{"formula": "CuCl (110) surface", "case": "top Cu atom (originally bonded to 3 Cl) carrying 1 NMe2 (the surface has 1 Cl fewer), surface unit cell of 1.60 nm²", "xc": "r²SCAN+rVV10", "remark": "the whole slab distorted, so it may not be the real surface", "atomic charge of Cu from Bader analysis [e]": 0.58, "total ligand charge by Bader partitioning [e]": -0.41, "outward displacement Δz of the copper atom [Å]": 0.65, "bond length from the Cu atom to its nearest bonded surface atom [Å]": 2.13, "number of bonds still linking the Cu atom to the surface": 1}
{"formula": "Hf₀.₅Zr₀.₅O₂ in the tetragonal P42/nmc structure with Y replacing 6.25% of the cations and H replacing 3.12% of the anions", "case": "fully relaxed, single Hf₁₅Zr₁₅Y₂O₆₂H₂ SQS", "xc": "r²SCAN+rVV10", "mean Bader charge on Y atoms [e]": 2.25, "mean Bader charge on Hf atoms [e]": 2.73, "mean Bader charge on Zr atoms [e]": 2.69, "mean Bader charge on O atoms [e]": -1.36, "mean Bader charge on H atoms [e]": -0.62}
{"formula": "a regular Hf-O bond near the interface of orthorhombic HfO2(100) on amorphous SiO2", "case": "0.6 Å into the orthorhombic HfO2 from interface 1, total charge 0, reaction: Hf-O + H2O → Hf-OH + H-O", "xc": "HISS + transition-state theory with a kT/h prefactor", "remark": "one path at one site in one model; a route with other bond changes is lower; not checked against measurements", "log10 of the ZPE-corrected forward rate constant in s⁻¹ at 125 °C": 1.1, "log10 of the ZPE-corrected forward rate constant in s⁻¹ at 400 °C": 6.2, "decadic logarithm of the ZPVE-corrected rate constant of the reverse reaction in s⁻¹ at 125 °C": 1.7, "decadic logarithm of the ZPVE-corrected rate constant of the reverse reaction in s⁻¹ at 400 °C": 6.5}
{"formula": "substitutional N on an O site near the amorphous Al₂O₃/amorphous InGaZn₄O₇ interface", "case": "site in the amorphous Al₂O₃ film, 5.2 Å off interface 1, CN = 3 (Al)", "xc": "HSE06 hybrid DFT", "remark": "one site in one model; a metastable level; this method missed its lab check; includes rebonding", "mass-weighted structural difference between the equilibrium geometries in charge states +1 and 0 [amu^½ Å]": 6.8}
{"formula": "α-SnO", "sg": "P4/nmm", "case": "Na on Sn's site next to interstitial H, charge 0, C1 symmetry, local vibrational mode: the 3rd highest of 3, a bend or wag of H across its bond to O", "xc": "r2SCAN meta-GGA", "harmonic wavenumber ν̃ [cm-1]": 773, "wavenumber ν̃ in the harmonic approximation for ²H on the defect's H site [cm-1]": 572, "harmonic vibrational frequency with ¹⁸O substituted for ¹⁶O at an O site 0.98 Å from the defect H atom [cm-1]": 771}
{"formula": "H-covered Si(111) with one adatom bound to each topmost Si", "case": "etch step (*Si)3Si(CH3) + H2O(g) → (*Si)2Si(CH3)(OH) + *SiH (H2O breaking the Si-Si back bond), 1.15 nm² supercell", "xc": "HSE06-D3(BJ)//r²SCAN+rVV10", "remark": "r2SCAN+rVV10 missed its lab check on barriers", "forward barrier from the adsorbed state [eV]": 2.17, "saddle-point energy relative to the separated-reactant asymptote [eV]": 2.04, "backward barrier [eV]": 1.63}
{"formula": "amorphous InGaO_x (In/Ga = 1/1)", "case": "Ga atom (bonded to 4 O; 3.67 Å from the defect) at interstitial H (charge +1; as a hydroxyl; nearest metals Ga at 2.3 Å, Ga at 2.5 Å, In at 2.7 Å, In at 2.8 Å and Ga at 3.3 Å)", "xc": "r2SCAN meta-GGA", "remark": "such values missed their lab check; a learned potential made the glass; includes a lasting rearrangement of the glass", "NQCC C_Q for Ga-71 [MHz]": 21.0, "EFG asymmetry parameter η": 0.69}
{"formula": "reaction MoCp(CO)2(NO)* → Mo(cyclo[CCHCHCHCH])(CO)2(NO)* + H* on Mo(321) precovered with 10.8 NH per nm²", "case": "1.67 nm² surface supercell", "xc": "harmonic transition-state theory on r²SCAN+rVV10//rev-vdW-DF2", "remark": "the same calculation in rev-vdW-DF2 missed its lab check on clean surfaces' barriers; the barrier may be far too high, as the path may not begin at the reactant's lowest pose; may be too fast, as any rise to the separated fragments isn't counted", "base-10 logarithm of the reaction probability per incident gas molecule at 300 °C, if not blocked by the layer": 0.0}
{"formula": "a-InGaZnO (In:Ga:Zn = 3:1:1)", "case": "O atom (bonded to 1 In and 2 Ga; 3.37 Å from the defect) at interstitial H (charge +1; as a hydroxyl; nearest metals In at 2.5 Å, Ga at 2.6 Å, Zn at 2.6 Å, In at 2.6 Å and In at 2.7 Å)", "xc": "HSE06 on r²SCAN geometries", "remark": "such values missed their lab check; a learned potential made the glass", "¹⁷O quadrupolar coupling constant C_Q [MHz]": 5.27}
{"formula": "gas-phase dissociation P(SMe)3 → P(SMe)2 + SMe", "xc": "CCSD(T)//ωB97X-D3(BJ)", "remark": "not checked against measurements", "0 K bond dissociation energy [eV]": 2.62}
{"formula": "fcc Ir Σ9 (221)[11̄0] symmetrical tilt grain boundary containing Ru", "case": "replacing Ir, 4.51 solute atoms per nm²", "xc": "LAK + Landauer transport", "remark": "the same calculation in r2SCAN missed its lab check on pure metals' clean boundaries; may not be converged", "change in specific resistance relative to the clean grain boundary [fΩ m²]": 0.056, "ASR (area-specific resistance) [fΩ m²]": 0.730, "electron reflection coefficient R (mean) [%]": 58.4, "ballistic Landauer conductance per unit area [×10¹⁵ S/m²]": 0.8000}
{"formula": "monoclinic zirconium(IV) oxide", "sg": "No. 14", "case": "nearest-neighbor Ga_Zr–Ga_Zr pair, charge -1, spin 1/2, about C1 symmetry, nucleus: O with 1 Ga at 1.91 Å and 2 Zr at 2.17 to 2.22 Å, 2.5 Å from the atom with the most spin", "xc": "r²SCAN on HSE06 geometries", "remark": "this charge is never the stable one; in a test radical the isotropic part was over 25% off the all-electron value", "Fermi contact hyperfine coupling a_iso of ¹⁷O [MHz]": -32.4, "¹⁷O anisotropic hfi parameter (A∥ − a)/2 [MHz]": -24.7}
{"formula": "WS2", "case": "recoiling S atom, 2H polytype, bonded to 3 W, 150-atom cell at 0 K, at r2SCAN+rVV10's lattice, kicked along [-1 0.04 0.96 0.42], 4° from pointing at a bonded neighbour, on a line that passes 0.2 Å from the W atom 2.4 Å ahead", "xc": "r²SCAN molecular dynamics", "remark": "not checked against measurements", "E_d (any lasting lattice damage) [eV]": 16.4, "displacement threshold energy E_d for creating a Frenkel pair of any atom [eV]": 16.4}
{"formula": "β-Si₃N₄(0001) surface with 6.0 NH₂/nm² and 6.0 NH/nm²", "case": "reaction N-H* + Sn(iPr)(NMe2)3 → N-Sn(iPr)(NMe2)2* + HNMe2 (first ligand exchange), 1.50 nm² surface cell", "xc": "HSE06-D3(BJ)//r²SCAN+rVV10 with a ωB97M-V cluster correction", "remark": "not checked against measurements", "binding energy of the reactant to the surface (negative if bound) [eV]": -0.94, "reaction energy with reactants and products at infinite separation [eV]": -0.74, "ΔE (separated reactants → adsorbed products, before desorption) [eV]": -0.22}
{"formula": "Mg-doped BP (F-43m, 6.7×10²⁰ cm⁻³, 1.56% of B sites substituted)", "case": "periodic charge-neutral doping, pristine r2SCAN lattice constants, SOC not included", "xc": "TASK on r²SCAN geometries", "remark": "not checked against measurements; its carriers are neither clearly free nor bound; the valence band edge is ill-defined", "theoretical mean in-gap impurity-band position ⟨E_IB⟩ − E_VBM [eV]": 0.05, "theoretical onset of the in-gap impurity band (VBM set to zero) [eV]": -0.08, "theoretical high-energy edge of the impurity band in the forbidden gap, measured from the top of the valence band [eV]": 0.25, "occupancy of the in-gap impurity band [%]": 62, "percentage magnesium character of the dopant-induced band in the gap [%]": 3, "proportion of the impurity-induced gap states on the magnesium atom's nearest neighbours [%]": 25}
{"formula": "amorphous In2O3", "case": "In atom (with a share of the trapped electrons; neighbours O at 2.18, 2.25, 2.25 and 2.26 Å; nearest metal In at 3.08 Å; 1.91 Å from the defect) at an O vacancy with one H 3.8 Å away (charge -1; as H on metal; the missing O was bonded to 3 In; the metals nearest to the vacant site are In at 1.8 Å, In at 1.9 Å, In at 2.2 Å, In at 3.5 Å and In at 3.5 Å)", "xc": "HSE06 on r²SCAN geometries", "remark": "such values missed their lab check, which had only other elements; a learned potential made the glass; it may ionize in a larger cell; metals trap two of the electrons, and in HSE06 such forms are almost never as stable as charge +1; the sign means little, as η is near 1", "C_Q (e²qQ/h) of ¹¹⁵In [MHz]": 223, "EFG asymmetry parameter η": 0.91}